{"compound": "a-In2O3", "system": "In atom (neighbours O at 2.10, 2.18, 2.22 and 2.32 Å; H at 1.78 Å; nearest metal In at 3.27 Å; 1.77 Å from the defect) at an O vacancy holding one H (charge +1; as H on metal; the missing O was bonded to 4 In; nearest metals In at 1.8 Å, In at 2.6 Å, In at 2.6 Å, In at 3.6 Å and In at 3.6 Å)", "method": "HSE06 ΔSCF on r²SCAN geometries", "remark": "not checked against measurements; a learned potential made the glass; includes a lasting rearrangement of the glass; without the cell's charged background, about 0.2 eV higher per unit of positive charge", "In 3d chemical shift in binding energy, referenced to the average of all In sites in the defect-free film [eV]": 0.03}
{"compound": "atomic N adlayer on Pt(111)", "system": "A = 1.29 nm²", "method": "rev-vdW-DF2", "Φ at 0.8 adsorbates per nm² [eV]": 5.94, "mean Bader partial charge summed over each adsorbate, at 0.8 adsorbates per square nanometer [e]": -0.62, "Φ at 2.3 adsorbates per nm² [eV]": 5.98, "mean Bader partial charge summed over each adsorbate, at 2.3 adsorbates per square nanometer [e]": -0.61, "Φ at 4.7 adsorbates per nm² [eV]": 6.08, "mean Bader partial charge summed over each adsorbate, at 4.7 adsorbates per square nanometer [e]": -0.59}
{"compound": "the gas-phase reaction NHCHCHNH → NHCHCHN + H", "method": "optB88-vdW//PBE0-D3(BJ)", "enthalpy change for the reaction at 298 K [kJ mol⁻¹]": 374.7}
{"compound": "Si(100)(2×1) with two Cl atoms per dimer (one on each Si)", "system": "etch step (*Si)2(*SiCl)SiCl + MeOH(g) → (*Si)2(*SiCl)Si(OCH3) + HCl(g) (MeOH replacing Cl), in-plane cell area of 1.18 nm²", "method": "rev-vdW-DF2//r²SCAN+rVV10", "remark": "not checked against measurements", "ΔE_ads prior to reaction (< 0 when bound) [eV]": -0.18, "energy of the separated products relative to the separated reactants [eV]": 0.05, "ΔE_rxn from isolated reactants to adsorbed products (before desorption) [eV]": 0.05, "desorption energy of the gas-phase product [eV]": 0.00}
{"compound": "Si2CN4", "space_group": "Aea2", "system": "Al substituting for Si (Al_Si)", "method": "DD-RSH-CAM", "remark": "a lower state may be missing; this method missed its lab check on levels", "E_ZPL (electron capture, initial charge 0) [eV]": 5.91, "Franck–Condon relaxation energy on electron trapping by the 0 charge state [eV]": 0.70, "mean phonon energy ħω for electron capture at q = 0 [meV]": 93, "lower-bound Huang-Rhys factor for capture of an electron by the defect with charge 0": 7.5, "classical nonradiative multiphonon (NMP) barrier for electron capture in charge state 0 [eV]": 9.66, "peak photon energy emitted if electron capture by the 0 charge state is radiative [eV]": 5.21}
{"compound": "gas-phase formation of W(SiH3)F5 and HF from WF6 and SiH4 by silylation", "method": "transition-state theory with Eckart tunneling on PW6B95-D3(BJ)//ωB97X-D3(BJ)", "remark": "not checked against measurements", "log10 of the high-pressure-limit rate constant (cm³ molecule⁻¹ s⁻¹) at 100 °C": -42.2, "log10 of the high-pressure-limit rate constant (cm³ molecule⁻¹ s⁻¹) at 200 °C": -35.9, "log10 of the high-pressure-limit rate constant (cm³ molecule⁻¹ s⁻¹) at 300 °C": -31.7, "log10 of the high-pressure-limit rate constant (cm³ molecule⁻¹ s⁻¹) at 400 °C": -28.8}
{"compound": "monoclinic Ga2O3", "system": "Te substituting for O (Te_O), 4-coordinate O site, mean O–Ga bond length 2.01 Å, spin-only moments 0 μB (charge +6) and 1 μB (charge +5), charge +5 in a higher-lying local minimum", "method": "HSE06 + one-dimensional multiphonon theory", "remark": "it has rearranged away from the named sites; the same atoms are lower as another defect; one charge is never the lowest (negative U); an unsure charge correction; one vibration describes it poorly; from an extrapolated curve; such values missed their lab check badly, and real capture can be far faster", "direct multiphonon-emission cross section for conduction-band electron capture at 300 K, q = +6 [cm²]": 2.4e-14, "direct multiphonon-emission cross section for conduction-band electron capture at 150 K, q = +6 [cm²]": 3.7e-14, "direct multiphonon-emission cross section for conduction-band electron capture at 450 K, q = +6 [cm²]": 2.2e-14, "C_n (300 K, direct multiphonon capture, defect charge q = +6 before capture) [cm³/s]": 5.4e-07, "E_a of the electron capture cross section around 300 K, defect initially in charge state +6 [eV]": -0.01}
{"compound": "a-InGaZnO (In:Ga:Zn = 3:1:1)", "system": "Ga atom (bonded to 5 O; to 4 O without the defect; 3.27 Å from the defect) at an O vacancy holding one H (charge -1; as H on metal; the missing O was bonded to 2 In and 1 Zn; nearest metals Ga at 1.1 Å, Zn at 1.8 Å, Zn at 2.0 Å, In at 3.3 Å and Zn at 3.4 Å)", "method": "LAK on r²SCAN geometries", "remark": "such values missed their lab check; a learned potential made the glass; it may ionize in a larger cell; metals trap two of the electrons, and in HSE06 such forms are almost never as stable as charge +1", "gallium-71 quadrupolar coupling C_Q [MHz]": 25.1}
{"compound": "rutile SnO2", "system": "oxygen–tin divacancy (V_O–V_Sn), charge -1, spin 1/2, about C1 symmetry, nucleus: Sn with 6 O at 1.97 to 2.10 Å, 3.82 Å from the atom with the most spin", "method": "r²SCAN on HSE06 geometries", "remark": "the isotropic part lacks core polarization", "isotropic component of the tin-119 hyperfine tensor [MHz]": 28.5, "anisotropic part (A∥ − a)/2 of the ¹¹⁹Sn hyperfine interaction [MHz]": -0.49}
{"compound": "amorphous InGaZnO4 cooled from the melt at 270 K/ps", "system": "O atom (neighbours Ga at 1.91 Å (which has 5 O), Ga at 1.91 Å (5 O), In at 2.20 Å (5 O); 3.59 Å from the defect) at an O vacancy holding one H (charge -1; as H on metal; the missing O was bonded to 2 In and 1 Ga; nearest metals Zn at 1.5 Å, In at 1.9 Å, Zn at 2.1 Å, Zn at 2.6 Å and Ga at 3.0 Å)", "method": "DFT-r2SCAN", "remark": "not checked against measurements; a learned potential made the glass; metals trap two of the electrons, and in HSE06 such forms are almost never as stable as charge +1; includes a lasting rearrangement of the glass; without the cell's charged background, about 0.2 eV higher per unit of positive charge; with the core hole its sign may differ", "initial-state O 1s binding energy relative to the average for oxygen in the defect-free film [eV]": -0.28, "ΔE_B(O 1s, initial state) with respect to the same site in the defect-free cell [eV]": -0.56}
{"compound": "Ar–Ba pair (neutral atoms, isolated)", "system": "minimum-energy electronic state among those found", "method": "scalar-relativistic r²SCAN", "HOMO energy at 3.25 Å [eV]": -3.01, "HOMO energy at 3.5 Å [eV]": -3.07, "HOMO energy at 3.75 Å [eV]": -3.11, "HOMO energy at 4 Å [eV]": -3.12}
{"compound": "a-In-Zn-O (cation ratio In:Zn = 1:5)", "system": "Zn atom (bonded to 4 O; 3.69 Å from the defect) at an O vacancy holding two H (charge +2; as one H on metal and a hydroxyl; the missing O was bonded to 3 In; nearest metals In at 2.1 Å, In at 2.2 Å, In at 2.9 Å, Zn at 3.5 Å and In at 3.6 Å)", "method": "DFT-r2SCAN", "remark": "not checked against measurements; a learned potential made the glass; without the cell's charged background, about 0.2 eV higher per unit of positive charge; with the core hole its sign may differ", "initial-state Zn 1s binding energy relative to the average for zinc in the defect-free film [eV]": 0.34, "ΔE_B(Zn 1s, initial state) with respect to the same site in the defect-free cell [eV]": 0.12}